Relaxed structures from a DFT study of the etch step (*Ge)2(*GeH)Ge(OH) + H2O(g) → (*Ge)2Ge(OH)2 + *GeH2 (H2O breaking the Ge-Ge dimer bond) on Ge(100)-(2×1), with one H on each dimer atom

They can include metastable forms, forms that only their symmetry keeps from distorting, and reference structures, such as a clean host or a free molecule. Many lattices were held, and may come from another functional. Learned potentials proposed many of the starting structures, and made any amorphous part.

A slab (56 Ge, 26 H and 2 O atoms), relaxed in r2SCAN+rVV10 with the first 32 atoms held:
84
Lattice="11.3135 0 0 0 11.3135 0 0 0 27.5" pbc="T T F"
H 3.677 0.849 6.007
H 9.331 0.846 6
H 4.808 1.98 6.007
H 10.467 1.982 6
H 0.846 3.674 6
H 6.505 3.677 6.007
H 1.982 4.811 6
H 7.637 4.808 6.007
H 3.674 6.503 6
H 9.334 6.505 6.007
H 4.811 7.639 6
H 10.465 7.637 6.007
H 0.849 9.334 6.007
H 6.503 9.331 6
H 1.98 10.465 6.007
H 7.639 10.467 6
Ge 2.828 0 6.937
Ge 8.485 0 6.937
Ge 0 2.828 6.937
Ge 5.657 2.828 6.937
Ge 2.828 5.657 6.937
Ge 8.485 5.657 6.937
Ge 0 8.485 6.937
Ge 5.657 8.485 6.937
Ge 1.414 1.414 8.352
Ge 7.071 1.414 8.352
Ge 4.243 4.243 8.352
Ge 9.899 4.243 8.352
Ge 1.414 7.071 8.352
Ge 7.071 7.071 8.352
Ge 4.243 9.899 8.352
Ge 9.899 9.899 8.352
Ge 11.289 0.023 9.762
Ge 2.812 2.849 9.763
Ge 8.506 2.805 9.767
Ge 0.023 5.633 9.761
Ge 5.635 5.676 9.763
Ge 2.85 8.462 9.766
Ge 8.463 8.506 9.761
Ge 5.68 11.293 9.762
Ge 4.246 1.413 11.098
Ge 7.065 4.238 11.101
Ge 9.897 7.069 11.09
Ge 1.411 9.899 11.093
Ge 9.897 1.412 11.268
Ge 1.416 4.239 11.258
Ge 4.244 7.064 11.266
Ge 7.073 9.901 11.259
Ge 5.657 2.822 12.481
Ge 8.484 5.655 12.461
Ge 11.312 8.481 12.457
Ge 2.828 11.311 12.458
Ge 0.008 2.824 12.722
Ge 2.826 5.648 12.729
Ge 5.653 8.492 12.72
Ge 8.481 11.31 12.733
Ge 1.505 1.335 14.017
Ge 6.983 1.477 14.047
Ge 4.299 4.143 14.045
Ge 9.827 4.318 14.012
Ge 7.162 7.016 14.018
Ge 1.329 7.148 14.019
Ge 9.984 9.816 14.019
Ge 4.168 9.989 14.02
Ge 6.227 5.102 15.239
Ge 5.119 0.524 15.322
Ge 3.348 2.279 15.323
Ge 7.988 3.332 15.283
Ge 10.782 6.18 15.285
Ge 9.026 7.958 15.292
Ge 2.298 9.017 15.27
Ge 0.532 10.788 15.278
H 2.909 2.661 16.748
H 8.391 3.004 16.73
H 11.158 5.796 16.736
H 8.639 8.34 16.739
H 2.68 8.63 16.721
H 0.149 11.161 16.729
H 5.495 0.089 16.753
O 5.899 5.472 17.001
H 5.194 6.121 17.101
O 5.554 2.825 17.696
H 5.661 3.796 17.658
H 6.258 2.519 18.273

A slab (56 Ge, 26 H and 2 O atoms), relaxed in r2SCAN+rVV10 with the first 32 atoms held:
84
Lattice="11.3135 0 0 0 11.3135 0 0 0 27.5" pbc="T T F"
H 3.677 0.849 6.007
H 9.331 0.846 6
H 4.808 1.98 6.007
H 10.467 1.982 6
H 0.846 3.674 6
H 6.505 3.677 6.007
H 1.982 4.811 6
H 7.637 4.808 6.007
H 3.674 6.503 6
H 9.334 6.505 6.007
H 4.811 7.639 6
H 10.465 7.637 6.007
H 0.849 9.334 6.007
H 6.503 9.331 6
H 1.98 10.465 6.007
H 7.639 10.467 6
Ge 2.828 0 6.937
Ge 8.485 0 6.937
Ge 0 2.828 6.937
Ge 5.657 2.828 6.937
Ge 2.828 5.657 6.937
Ge 8.485 5.657 6.937
Ge 0 8.485 6.937
Ge 5.657 8.485 6.937
Ge 1.414 1.414 8.352
Ge 7.071 1.414 8.352
Ge 4.243 4.243 8.352
Ge 9.899 4.243 8.352
Ge 1.414 7.071 8.352
Ge 7.071 7.071 8.352
Ge 4.243 9.899 8.352
Ge 9.899 9.899 8.352
Ge 11.29 0.023 9.762
Ge 2.829 2.844 9.766
Ge 8.513 2.8 9.764
Ge 0.006 5.642 9.758
Ge 5.629 5.685 9.764
Ge 2.848 8.466 9.766
Ge 8.469 8.486 9.766
Ge 5.671 11.309 9.759
Ge 4.273 1.436 11.139
Ge 7.07 4.243 11.084
Ge 9.88 7.042 11.135
Ge 1.414 9.904 11.096
Ge 1.416 4.249 11.211
Ge 7.062 9.896 11.214
Ge 9.901 1.41 11.268
Ge 4.24 7.075 11.27
Ge 2.837 0.004 12.468
Ge 5.707 2.868 12.525
Ge 8.45 5.607 12.52
Ge 11.308 8.484 12.462
Ge 0.035 2.85 12.683
Ge 2.79 5.653 12.693
Ge 5.657 8.523 12.702
Ge 8.456 11.283 12.687
Ge 1.49 1.343 14.007
Ge 7.021 1.458 14.037
Ge 4.247 4.158 14.009
Ge 9.861 4.288 14.026
Ge 7.161 7.059 14.006
Ge 1.333 7.16 14.021
Ge 9.973 9.832 14.004
Ge 4.16 9.984 14.035
Ge 5.13 0.531 15.299
Ge 3.345 2.284 15.3
Ge 5.575 5.735 15.302
Ge 10.792 6.18 15.284
Ge 9.039 7.967 15.289
Ge 2.289 9.027 15.286
Ge 0.523 10.792 15.261
Ge 8.654 2.665 15.384
H 9.713 1.612 15.763
O 4.509 7.041 15.957
H 2.961 2.682 16.743
H 8.096 3.236 16.686
H 11.166 5.807 16.74
H 3.996 6.713 16.706
H 8.647 8.339 16.74
H 0.134 11.177 16.708
H 5.507 0.159 16.752
O 6.16 4.868 16.763
H 2.577 8.717 16.772
H 6.793 5.399 17.261

A slab (56 Ge, 26 H and 2 O atoms), relaxed in r2SCAN+rVV10 with the first 32 atoms held:
84
Lattice="11.3135 0 0 0 11.3135 0 0 0 27.5" pbc="T T F"
H 3.677 0.849 6.007
H 9.331 0.846 6
H 4.808 1.98 6.007
H 10.467 1.982 6
H 0.846 3.674 6
H 6.505 3.677 6.007
H 1.982 4.811 6
H 7.637 4.808 6.007
H 3.674 6.503 6
H 9.334 6.505 6.007
H 4.811 7.639 6
H 10.465 7.637 6.007
H 0.849 9.334 6.007
H 6.503 9.331 6
H 1.98 10.465 6.007
H 7.639 10.467 6
Ge 2.828 0 6.937
Ge 8.485 0 6.937
Ge 0 2.828 6.937
Ge 5.657 2.828 6.937
Ge 2.828 5.657 6.937
Ge 8.485 5.657 6.937
Ge 0 8.485 6.937
Ge 5.657 8.485 6.937
Ge 1.414 1.414 8.352
Ge 7.071 1.414 8.352
Ge 4.243 4.243 8.352
Ge 9.899 4.243 8.352
Ge 1.414 7.071 8.352
Ge 7.071 7.071 8.352
Ge 4.243 9.899 8.352
Ge 9.899 9.899 8.352
Ge 11.291 0.022 9.763
Ge 8.507 2.806 9.765
Ge 2.805 2.852 9.764
Ge 0.02 5.635 9.761
Ge 5.632 5.681 9.763
Ge 2.849 8.464 9.765
Ge 8.464 8.506 9.764
Ge 5.677 11.293 9.759
Ge 4.243 1.414 11.093
Ge 7.066 4.242 11.091
Ge 9.902 7.072 11.098
Ge 1.41 9.898 11.096
Ge 9.899 1.412 11.264
Ge 1.413 4.248 11.262
Ge 4.239 7.069 11.266
Ge 7.069 9.903 11.257
Ge 2.827 0 12.459
Ge 5.653 2.83 12.463
Ge 8.483 5.652 12.459
Ge 0.011 8.475 12.472
Ge 0.003 2.83 12.723
Ge 2.818 5.664 12.735
Ge 5.65 8.495 12.72
Ge 8.485 11.309 12.726
Ge 1.492 1.332 14.018
Ge 6.99 1.491 14.019
Ge 4.295 4.156 14.02
Ge 9.823 4.324 14.02
Ge 7.158 7.013 14.01
Ge 9.986 9.821 14.017
Ge 4.153 9.98 14.024
Ge 1.343 7.153 14.053
Ge 6.194 5.109 15.224
Ge 5.131 0.523 15.285
Ge 3.36 2.284 15.285
Ge 7.975 3.341 15.283
Ge 10.787 6.183 15.291
Ge 9.026 7.956 15.283
Ge 2.3 9.02 15.307
Ge 0.532 10.787 15.286
O 2.86 5.761 16.549
H 5.511 0.148 16.737
H 2.978 2.653 16.741
H 8.327 2.989 16.742
H 11.132 5.796 16.748
H 8.627 8.333 16.732
H 0.14 11.181 16.73
H 3.801 5.757 16.814
H 2.686 8.676 16.759
O 5.602 5.518 16.906
H 2.491 4.98 16.973
H 6.238 6.053 17.395

A slab (56 Ge, 26 H and 2 O atoms), relaxed in r2SCAN+rVV10 with the first 32 atoms held:
84
Lattice="11.3135 0 0 0 11.3135 0 0 0 27.5" pbc="T T F"
H 3.677 0.849 6.007
H 9.331 0.846 6
H 4.808 1.98 6.007
H 10.467 1.982 6
H 0.846 3.674 6
H 6.505 3.677 6.007
H 1.982 4.811 6
H 7.637 4.808 6.007
H 3.674 6.503 6
H 9.334 6.505 6.007
H 4.811 7.639 6
H 10.465 7.637 6.007
H 0.849 9.334 6.007
H 6.503 9.331 6
H 1.98 10.465 6.007
H 7.639 10.467 6
Ge 2.828 0 6.937
Ge 8.485 0 6.937
Ge 0 2.828 6.937
Ge 5.657 2.828 6.937
Ge 2.828 5.657 6.937
Ge 8.485 5.657 6.937
Ge 0 8.485 6.937
Ge 5.657 8.485 6.937
Ge 1.414 1.414 8.352
Ge 7.071 1.414 8.352
Ge 4.243 4.243 8.352
Ge 9.899 4.243 8.352
Ge 1.414 7.071 8.352
Ge 7.071 7.071 8.352
Ge 4.243 9.899 8.352
Ge 9.899 9.899 8.352
Ge 11.288 0.024 9.763
Ge 8.505 2.807 9.767
Ge 2.81 2.85 9.764
Ge 0.022 5.634 9.76
Ge 5.634 5.678 9.764
Ge 2.85 8.462 9.763
Ge 8.461 8.51 9.762
Ge 5.678 11.295 9.761
Ge 4.247 1.417 11.099
Ge 7.066 4.241 11.101
Ge 9.899 7.071 11.087
Ge 1.413 9.9 11.089
Ge 9.896 1.414 11.266
Ge 1.414 4.242 11.259
Ge 4.244 7.068 11.265
Ge 7.07 9.905 11.259
Ge 2.828 0 12.455
Ge 5.66 2.826 12.483
Ge 8.488 5.656 12.458
Ge -0.001 8.484 12.456
Ge 8.481 0 12.735
Ge 0.005 2.826 12.72
Ge 2.826 5.652 12.726
Ge 5.653 8.496 12.718
Ge 1.502 1.336 14.013
Ge 4.298 4.148 14.043
Ge 9.826 4.32 14.014
Ge 7.164 7.02 14.011
Ge 1.331 7.15 14.016
Ge 9.984 9.818 14.019
Ge 4.168 9.992 14.018
Ge 6.986 1.483 14.053
Ge 6.222 5.114 15.236
Ge 5.115 0.527 15.319
Ge 3.343 2.284 15.317
Ge 7.984 3.344 15.288
Ge 10.787 6.18 15.284
Ge 9.028 7.957 15.289
Ge 2.303 9.015 15.27
Ge 0.534 10.786 15.274
H 2.904 2.667 16.742
H 8.382 3.025 16.74
H 11.168 5.799 16.734
H 8.64 8.338 16.737
H 2.682 8.632 16.723
H 0.158 11.16 16.728
H 5.485 0.085 16.751
O 5.897 5.487 16.997
H 5.25 6.194 17.1
O 5.556 2.828 17.662
H 5.634 3.801 17.657
H 6.304 2.521 18.182

A slab (56 Ge, 26 H and 2 O atoms), relaxed in r2SCAN+rVV10 with the first 32 atoms held:
84
Lattice="11.3135 0 0 0 11.3135 0 0 0 27.5" pbc="T T F"
H 3.677 0.849 6.007
H 9.331 0.846 6
H 4.808 1.98 6.007
H 10.467 1.982 6
H 0.846 3.674 6
H 6.505 3.677 6.007
H 1.982 4.811 6
H 7.637 4.808 6.007
H 3.674 6.503 6
H 9.334 6.505 6.007
H 4.811 7.639 6
H 10.465 7.637 6.007
H 0.849 9.334 6.007
H 6.503 9.331 6
H 1.98 10.465 6.007
H 7.639 10.467 6
Ge 2.828 0 6.937
Ge 8.485 0 6.937
Ge 0 2.828 6.937
Ge 5.657 2.828 6.937
Ge 2.828 5.657 6.937
Ge 8.485 5.657 6.937
Ge 0 8.485 6.937
Ge 5.657 8.485 6.937
Ge 1.414 1.414 8.352
Ge 7.071 1.414 8.352
Ge 4.243 4.243 8.352
Ge 9.899 4.243 8.352
Ge 1.414 7.071 8.352
Ge 7.071 7.071 8.352
Ge 4.243 9.899 8.352
Ge 9.899 9.899 8.352
Ge 11.29 0.023 9.762
Ge 8.505 2.808 9.764
Ge 2.806 2.853 9.764
Ge 0.021 5.635 9.761
Ge 5.633 5.682 9.762
Ge 2.85 8.463 9.762
Ge 8.463 8.508 9.763
Ge 5.678 11.295 9.762
Ge 4.247 1.421 11.096
Ge 7.072 4.248 11.093
Ge 9.9 7.072 11.093
Ge 1.414 9.9 11.09
Ge 9.899 1.417 11.261
Ge 1.413 4.246 11.259
Ge 4.244 7.075 11.263
Ge 7.07 9.903 11.259
Ge 2.832 -0.001 12.452
Ge 5.657 2.841 12.468
Ge 8.486 5.66 12.463
Ge 0.003 8.486 12.458
Ge 0 2.834 12.721
Ge 2.826 5.659 12.723
Ge 5.661 8.49 12.724
Ge 8.488 11.311 12.724
Ge 1.488 1.327 14.005
Ge 7.001 1.5 14.017
Ge 4.321 4.18 14.032
Ge 9.825 4.326 14.021
Ge 7.161 7.011 14.023
Ge 1.334 7.153 14.02
Ge 9.983 9.817 14.018
Ge 4.16 9.977 14.018
Ge 5.127 0.535 15.267
Ge 3.351 2.296 15.257
Ge 7.965 3.36 15.278
Ge 6.205 5.152 15.288
Ge 10.784 6.192 15.286
Ge 9.021 7.962 15.291
Ge 2.299 9.015 15.287
Ge 0.531 10.783 15.277
H 5.491 0.17 16.732
H 2.955 2.643 16.72
H 8.35 2.974 16.724
H 11.159 5.812 16.738
H 8.645 8.346 16.74
H 2.674 8.646 16.74
H 0.155 11.17 16.728
O 5.842 5.692 16.949
H 5.697 4.901 17.501
H 4.737 2.658 17.924
H 6.258 2.525 18.011
O 5.535 3.143 18.163

A slab (56 Ge, 26 H and 2 O atoms), relaxed in r2SCAN+rVV10 with the first 32 atoms held:
84
Lattice="11.3135 0 0 0 11.3135 0 0 0 27.5" pbc="T T F"
H 3.677 0.849 6.007
H 9.331 0.846 6
H 4.808 1.98 6.007
H 10.467 1.982 6
H 0.846 3.674 6
H 6.505 3.677 6.007
H 1.982 4.811 6
H 7.637 4.808 6.007
H 3.674 6.503 6
H 9.334 6.505 6.007
H 4.811 7.639 6
H 10.465 7.637 6.007
H 0.849 9.334 6.007
H 6.503 9.331 6
H 1.98 10.465 6.007
H 7.639 10.467 6
Ge 2.828 0 6.937
Ge 8.485 0 6.937
Ge 0 2.828 6.937
Ge 5.657 2.828 6.937
Ge 2.828 5.657 6.937
Ge 8.485 5.657 6.937
Ge 0 8.485 6.937
Ge 5.657 8.485 6.937
Ge 1.414 1.414 8.352
Ge 7.071 1.414 8.352
Ge 4.243 4.243 8.352
Ge 9.899 4.243 8.352
Ge 1.414 7.071 8.352
Ge 7.071 7.071 8.352
Ge 4.243 9.899 8.352
Ge 9.899 9.899 8.352
Ge 11.29 0.023 9.763
Ge 2.829 2.844 9.766
Ge 8.512 2.802 9.764
Ge 0.006 5.641 9.757
Ge 5.629 5.686 9.763
Ge 2.849 8.465 9.765
Ge 8.469 8.486 9.767
Ge 5.672 11.309 9.758
Ge 4.275 1.436 11.138
Ge 7.068 4.243 11.084
Ge 9.88 7.041 11.135
Ge 1.413 9.902 11.094
Ge 1.416 4.249 11.211
Ge 7.065 9.899 11.214
Ge 9.9 1.412 11.268
Ge 4.241 7.076 11.269
Ge 2.836 0.004 12.463
Ge 5.707 2.868 12.526
Ge 8.451 5.606 12.518
Ge 11.309 8.482 12.46
Ge 0.032 2.852 12.683
Ge 2.792 5.654 12.693
Ge 5.658 8.527 12.7
Ge 8.458 11.287 12.688
Ge 1.489 1.344 14.001
Ge 7.023 1.461 14.04
Ge 4.25 4.16 14.011
Ge 9.86 4.291 14.029
Ge 7.161 7.061 14.002
Ge 1.336 7.162 14.021
Ge 9.975 9.83 14
Ge 4.16 9.988 14.033
Ge 5.13 0.534 15.298
Ge 3.345 2.285 15.296
Ge 5.583 5.734 15.304
Ge 10.791 6.185 15.283
Ge 9.036 7.969 15.286
Ge 2.292 9.029 15.286
Ge 0.525 10.792 15.254
Ge 8.663 2.659 15.388
H 9.727 1.602 15.743
O 4.503 7.022 15.973
H 2.962 2.676 16.743
H 8.114 3.213 16.7
H 11.16 5.818 16.742
H 8.64 8.339 16.737
H 0.133 11.177 16.7
H 5.494 0.159 16.754
O 6.185 4.863 16.755
H 4.047 6.695 16.759
H 2.581 8.721 16.772
H 6.836 5.384 17.24
